First-principles data

RPBE run on CaPd6In6 (space group Immm) (remark: −1.56 eV on another face) finished: S adsorption energy (RPBE) = -1.353 eV
DD-RSH-CAM with spin-orbit coupling run on Cd₃Ga₂Te₆ (space group C2, monoclinic) finished: theoretical minimum direct energy gap less the fundamental gap with the dielectric-dependent range-separated hybrid DD-RSH-CAM = 0.00 eV
HSE06 hybrid DFT run on Sc7TaMo12O48 (space group P1) finished: theoretical E_g = 0.32 eV
r2SCAN meta-GGA run on Ti2GeSi (space group P21/m), (11-2) surface finished: E_vac − E_F = 4.11 eV